Simulation summary

Calculations on a neutral Ni-on-Mg antisite (6-fold site) in Mg3Ni4P4 (C2/m) (supercell size: 33 atoms) with DFT (r2SCAN) yield an electronic density of states near the Fermi level (within about 0.4 eV) of 0.411 states/eV per atom.

Calculations on Ge2PtTa2 (C2/m) with DFT (PBEsol) yield an electronic density of states near the Fermi level (within about 0.4 eV) of 0.367 states/eV per atom, a G_Hill of 41.78 GPa, a polycrystalline Young's modulus (Hill) of 116.7 GPa, a maximum zone-centre phonon frequency ω_max of the modelled cell of 284.5 cm^-1, a Poisson's ratio (Hill) of 0.397 and a polycrystalline P-wave velocity of 4.131 km s⁻¹.